Simulation summary

We ran LAK on r2SCAN geometries on 3C-SiC (F-43m) containing 1.8×10²¹ cm⁻³ of substitutional Sb_C (3.7% of the C sublattice) (periodic dopants in the neutral charge state, lattice vectors of the r2SCAN-relaxed undoped host, spin-orbit effects omitted) (remark: the same calculation in HSE06 missed its lab check) and found that its m*$_e$,opt is 0.386 mₑ and its unscreened plasma energy ħω_p is 2.53 eV.
We ran HSE06 on r2SCAN geometries on H-doped SnO$_2$ (P42/mnm, 2.08% of O sites substituted, 1.1×10²¹ cm⁻³) (periodic dopants in the neutral charge state, lattice vectors of the r2SCAN-relaxed undoped host, spin-orbit effects omitted) (remark: this method missed its lab check) and found that its m*$_e$,opt is 0.508 mₑ and its unscreened plasma energy ħω_p is 1.77 eV.
When InAs (space group F-43m) doped with 2.8×10²⁰ cm⁻³ Si occupying 1.56% of the In sublattice (periodic doping, neutral charge state, lattice vectors held at pristine r2SCAN+rVV10 values, SOC off) is calculated with DFT (r2SCAN) (remark: the same calculation in HSE06 missed its lab check; the sampled k-points may miss some valleys), the m*$_e$,opt is 0.237 mₑ and the unscreened plasma energy ħω_p is 1.27 eV.
We ran DFT (r2SCAN) on GaAs (F-43m) with S on 3.7% of the As sites (8.1×10²⁰ cm⁻³) (periodic array of neutral dopants, at the undoped r2SCAN lattice, no spin-orbit coupling) (remark: the same calculation in HSE06 missed its lab check; the sampled k-points may miss some valleys) and found that its m*$_e$,opt is 0.227 mₑ and its unscreened plasma energy ħω_p is 2.22 eV.
When ZnO (space group P6_3mc) doped with 8.8×10²⁰ cm⁻³ of Ti replacing 2.08% of the Zn atoms (periodic dopants in the neutral charge state, lattice vectors of the r2SCAN-relaxed undoped host, spin-orbit effects omitted) is calculated with DFT (r2SCAN) (remark: the same calculation in HSE06 missed its lab check), the m*$_e$,opt is 0.539 mₑ and the unscreened plasma energy ħω_p is 2.12 eV.
We ran HSE06 on r2SCAN geometries on R3m InGaZnO$_4$ with 25% of the Ga atoms replaced by Ge (3.1×10²¹ cm⁻³) (Ga/Zn layer-ordered crystal, periodic neutral dopants, pristine r2SCAN cell, no SOC) (remark: this method missed its lab check) and found that its m*$_e$,opt is 0.607 mₑ and its unscreened plasma energy ħω_p is 2.64 eV.
When SnO2 (P42/mnm) with W on 3.12% of the Sn sites (8.6×10²⁰ cm⁻³) (periodic array of neutral dopants, at the undoped r2SCAN lattice, no spin-orbit coupling) is calculated with LAK on r2SCAN geometries (remark: the same calculation in HSE06 missed its lab check), the m*$_e$,opt is 0.389 mₑ and the unscreened plasma energy ħω_p is 1.75 eV.
We ran HSE06 on r2SCAN geometries on β-Ga2O3 (C2/m) with Sn on 4.17% of the Ga sites (1.6×10²¹ cm⁻³) (periodic array of neutral dopants, site beside 6 O, at the undoped r2SCAN lattice, site symmetry m, no spin-orbit coupling) (remark: this method missed its lab check) and found that its m*$_e$,opt is 0.453 mₑ and its unscreened plasma energy ħω_p is 2.20 eV.
We ran HSE06 on r2SCAN geometries on Si3Ge (P-4m2) with Te on 12.5% of the Ge sites (1.5×10²¹ cm⁻³) (ordered alloy, periodic array of neutral dopants, at the undoped r2SCAN lattice, no spin-orbit coupling) (remark: this method missed its lab check; the sampled k-points may miss some valleys) and found that its m*$_e$,opt is 0.452 mₑ and its unscreened plasma energy ħω_p is 3.03 eV.
When SiGe (space group F-43m) doped with Bi to 1.5×10²¹ cm⁻³ (6.25% substitution of Ge) (non-SOC calculation, ordered alloy host at its undoped r2SCAN lattice constants, periodic neutral impurity array) is calculated with LAK on r2SCAN geometries (remark: the same calculation in HSE06 missed its lab check; the sampled k-points may miss some valleys), the m*$_e$,opt is 0.400 mₑ and the unscreened plasma energy ħω_p is 2.25 eV.
When InGaZnO4 (R3m) with Zr on 25% of the Ga sites (3.1×10²¹ cm⁻³) (crystal with Ga and Zn in separate layers, periodic array of neutral dopants, at the undoped r2SCAN lattice, no spin-orbit coupling) is calculated with TASK on r2SCAN geometries (remark: the same calculation in HSE06 missed its lab check), the m*$_e$,opt is 0.634 mₑ and the unscreened plasma energy ħω_p is 2.58 eV.
When InAs (F-43m) with Sn on 1.56% of the In sites (2.8×10²⁰ cm⁻³) (periodic array of neutral dopants, at the undoped r2SCAN+rVV10 lattice, no spin-orbit coupling) is calculated with DFT (r2SCAN) (remark: the same calculation in HSE06 missed its lab check; the sampled k-points may miss some valleys), the m*$_e$,opt is 0.244 mₑ and the unscreened plasma energy ħω_p is 1.25 eV.
When R3m-structured InGaZnO$_4$ with 7.7×10²⁰ H atoms per cubic centimeter in place of 1.56% of its O atoms (crystal with Ga and Zn in separate layers, periodic array of neutral dopants, site beside 1 Ga and 3 Zn, at the undoped r2SCAN lattice, no spin-orbit coupling) is calculated with LAK on r2SCAN geometries (remark: the same calculation in HSE06 missed its lab check), the m*$_e$,opt is 0.433 mₑ and the unscreened plasma energy ħω_p is 1.56 eV.
We ran DFT (r2SCAN) on InAs (space group F-43m) doped with 5.6×10²⁰ cm⁻³ Sn occupying 3.12% of the In sublattice (periodic doping, neutral charge state, lattice vectors held at pristine r2SCAN+rVV10 values, SOC off) (remark: the same calculation in HSE06 missed its lab check; the sampled k-points may miss some valleys) and found that its m*$_e$,opt is 0.248 mₑ and its unscreened plasma energy ħω_p is 1.76 eV.
We ran TASK on r2SCAN geometries on R3m-structured InGaZnO$_4$ with 7.7×10²⁰ Ta atoms per cubic centimeter in place of 6.25% of its In atoms (Ga/Zn layer-ordered crystal, periodic neutral dopants, pristine r2SCAN cell, no SOC) (remark: the same calculation in HSE06 missed its lab check; the mass is rough, as the band is strongly mixed) and found that its m*$_e$,opt is 0.605 mₑ and its unscreened plasma energy ħω_p is 1.87 eV.
We ran LAK on r2SCAN geometries on R3m InGaZnO$_4$ with 25% of the Zn atoms replaced by Al (3.1×10²¹ cm⁻³) (Ga/Zn layer-ordered crystal, periodic neutral dopants, pristine r2SCAN cell, no SOC) (remark: the same calculation in HSE06 missed its lab check) and found that its m*$_e$,opt is 0.650 mₑ and its unscreened plasma energy ħω_p is 2.55 eV.
When Si-doped GaN (P63mc, 6.25% of Ga sites substituted, 2.7×10²¹ cm⁻³) (periodic dopants in the neutral charge state, lattice vectors of the r2SCAN-relaxed undoped host, spin-orbit effects omitted) is calculated with HSE06 on r2SCAN geometries (remark: this method missed its lab check), the m*$_e$,opt is 0.608 mₑ and the unscreened plasma energy ħω_p is 2.50 eV.
When InGaZnO4 (R3m) with Sn on 25% of the In sites (3.1×10²¹ cm⁻³) (crystal with Ga and Zn in separate layers, periodic array of neutral dopants, at the undoped r2SCAN lattice, no spin-orbit coupling) is calculated with LAK on r2SCAN geometries (remark: the same calculation in HSE06 missed its lab check), the m*$_e$,opt is 0.645 mₑ and the unscreened plasma energy ħω_p is 2.56 eV.